Simulation summary

interstitial Si near the interface of SiO2 on Si(001) (model 3), 1.0 Å inside a-SiO2 from interface 1, coordinated by 3 O (q = +2) or by 1 H and 3 Si (q = 0) by TASK (remark: one site in one model; one charge is only metastable; includes a wider rearrangement of the stack; the defect moves or rebonds away from this site; the same calculation in HSE06 missed its lab check) -> ε(+2/0) − E_VBM, Si -1.39 eV, ε(+1/0) − E_VBM, Si -1.65 eV
amorphous La2Hf2O7, reaction La-O + NH3 → La-NH2 + H-O of one molecule with one La-O bond, at one 2.57 Å bond picked as typical, with the attacked La bonded to 6 O, and the leaving O to 4 La at angles of 97°, 98° and 146° to the bond by PBE0-D3(BJ) on r²SCAN+rVV10 geometries (remark: the same calculation in r2SCAN+rVV10 missed its lab check on reaction energies; a learned potential made the glass; other bonds change too; the search is unsure in glasses with a metal; the attacked bond doesn't fully break) -> reaction energy relative to the gas-phase molecule and the pristine glass (negative = exothermic) 0.70 eV
nitrogen vacancy with an added fluorine atom near the interface of SiO2 deposited on GaN(1-100), 0.5 Å from interface 1 on the GaN side by DFT (r2SCAN) (remark: one site in one model; includes a wider rearrangement of the stack; the carrier is trapped on other atoms nearby; not checked against measurements) -> E_bind of F (isolated-atom reference, positive = stable against loss of the atom), same charge 0 with and without the atom 5.40 eV, E_b vs. free F atom (E_F = E_c of GaN, > 0 if bound) 5.40 eV
Pt impurity at the Σ5 (210)[001] symmetric tilt grain boundary in face-centered cubic Rh, Rh substitutional site, 3.7 Å off the boundary plane, 1 solute/0.81 nm² by DFT (r2SCAN) (remark: this method missed its lab check) -> impurity segregation energy with respect to the substitutional position in bulk Rh (negative = attractive) 0.00 eV
reactant adduct in the vapor-phase protolysis step Al(C2H5)3 + CH3CH2OH → Al(CH3CH2O)(C2H5)2 + C2H6, spin multiplicity 1 by ωB97X-D3(BJ) -> entropy difference ΔS vs. free reactants (298 K, 1 bar) -172.6 J/(mol K), net Hirshfeld charge on the first reactant moiety -0.29 e
reaction IrCl(CO)3* → Ir(CO)3* + Cl* on Si-terminated IrSi(011) (axes b < a < c) precovered with 7.6 Cl per nm², cell cross-section 1.57 nm^2 by r²SCAN+rVV10//rev-vdW-DF2 (remark: the same calculation in rev-vdW-DF2 missed its lab check on clean surfaces' barriers; the barrier may be far too high, as the path may not begin at the reactant's lowest pose; the layer rearranges into a higher form than its reference, and a lower one may exist) -> TS energy vs. gas-phase reactant -0.15 eV
the transition state of the gas-phase protolysis PtH(CH3)2Cp + H2 → PtH2(CH3)Cp + CH4, singlet path by ωB97X-D3(BJ) -> incipient H–C bond distance 1.71 angstrom, Mayer bond order between the bond-forming H and C atoms 0.26
reaction Ti(N(CH3)2)3(Cp)* + H* → Ti(N(CH3)2)2(Cp)* + HN(CH3)2* on Si-terminated C54-TiSi2(111) precovered with 13.2 H per nm², cell cross-section 1.82 nm^2 by optB88-vdW//rev-vdW-DF2 (remark: the same calculation in rev-vdW-DF2 missed its lab check on clean surfaces' barriers; the surface itself rearranges; the layer rearranges into a lower form than its reference; the layer has a lower arrangement that the search missed; the barrier may be too high, as the path starts above the reactants' lowest state; the layer rearranges into a higher form than its reference, and a lower one may exist; the search may have missed a lower arrangement of the layer; may include a further rebuilding of the surface; the barrier may be too low, as DFT didn't follow the whole path; a lower path may have been missed; DFT didn't follow the whole path) -> reaction barrier referenced to the separately adsorbed reactants 3.17 eV
monoclinic hafnium oxide (space group P21/c, monoclinic), Sn–Ti defect pair (SnHf–TiHf), charge -1, spin 1/2, about C1 symmetry, nucleus: Sn with 6 O at 2.02 to 2.20 Å, part of the defect, 3.18 Å from the atom with the most spin by hybrid DFT (HSE06) (remark: the isotropic part lacks core polarization) -> ¹¹⁹Sn isotropic hyperfine parameter -260 MHz, ¹¹⁹Sn dipolar hyperfine coupling T (A∥ = a_iso + 2T) -1.74 MHz
zinc-blende gallium arsenide, Cr at the Ga position (CrGa), charge 0, spin 3/2, about C3v symmetry, nucleus: Ga with 4 As at 2.44 to 2.45 Å, 4.1 Å from the atom with the most spin, mean of 3 alike by hybrid DFT (HSE06) -> spin density integrated over the atom's Voronoi cell 0.016 electrons, s-projected spin magnetization within the atom's PAW sphere 0.008 electrons, p-projected spin magnetization within the atom's PAW sphere 0.012 electrons, d-orbital spin population in the atom's PAW sphere -0.001 electrons
2H-MoS2 (P63/mmc) substitutionally doped with rhenium to 7.7×10²⁰ cm⁻³ (4.17% of the molybdenum sites), layered bulk, neutral dopants in a periodic supercell, undoped r2SCAN+rVV10 lattice parameters, without SOC by LAK on r²SCAN+rVV10 geometries (remark: not checked against measurements) -> E_F relative to the CB edge (undoped host, rigid bands, equal number of added electrons) 0.092 eV, Fermi-level DOS of the undoped crystal in the rigid-band approximation (RBA) at the same electron density n 1.4e+22 per eV per cm³
hexagonal gallium nitride (space group P63mc, hexagonal), yttrium on the gallium sublattice at a threading screw dislocation with b = [0001], b = [0001], line direction [0001], lowest-energy core found, one defect every 10.4 Å along the line by DFT (r2SCAN) (remark: this method missed its lab check in Si) -> dislocation binding energy of the defect with charge 0, positive if attractive 1.56 eV
CoSi2 (space group Fm-3m), randomly placed Sb atoms on Si sites, 2.9 per 100 lattice sites, or 4% of the Si sites by r²SCAN on PBEsol geometries -> N(E_F) 0.28 states/(eV atom)
aqueous reaction C6H16Si4 (SMILES C1[SiH]2C[SiH]3C[SiH]1C[SiH](C2)C3) + H2O → C6H18OSi4 (SMILES C[SiH]1C[SiH]2C[SiH](O)C[SiH](C1)C2), un-ionized molecules at 1 M in pure water, without explicit solvation by DLPNO-CCSD(T)/CBS//B3LYP-D4 plus ωB97M-V/SMD solvation (remark: checked against only a few measurements) -> reaction Gibbs energy Δ_rG at 25 °C -52.5 kJ/mol
amorphous InGaO_x (In/Ga = 1/5), O atom (neighbours Ga at 1.84 Å (which has 4 O), Ga at 1.85 Å (4 O), Ga at 1.97 Å (5 O); 2.57 Å from the defect) at an O vacancy holding one H (charge +1; as H on metal; the missing O was bonded to 3 Ga; nearest metals Ga at 2.0 Å, Ga at 2.1 Å, Ga at 2.2 Å, In at 3.5 Å and In at 3.7 Å) by LAK ΔSCF on r²SCAN geometries (remark: not checked against measurements; a learned potential made the glass; without the cell's charged background, about 0.2 eV higher per unit of positive charge) -> ΔE_B(O 1s) with respect to the pristine-film O average 0.60 eV
I-covered Nb(110) at a coverage of 3.3 I atoms/nm², starting from the clean surface, reaction 1/2 I2(g) → I(surface), 0.92 nm^2 surface supercell by RPBE//r²SCAN+rVV10 (remark: r2SCAN+rVV10 missed its lab check) -> cumulative average reaction energy up to this coverage, starting from zero -2.41 eV, mean energy change of the reaction on going from 1.1 nm⁻² to this coverage -2.40 eV